DFT results

Formula  Symmetry  Functional  Bulk resistivity at room temperature [μΩ·cm]
tetragonal AlRh<sub>2</sub>Ta  No. 139  DFT (PBEsol)  35.4
B2 MgLa  Pm-3m  DFT (PBEsol)  40.5